Simulation summary

1. Ga3AlAs4 (Cm), -0.5% biaxial strain in the (001) plane: GFN1-xTB (tight binding) frequency of the lowest Γ-point optical mode (negative values denote imaginary frequencies) 43.79 1/cm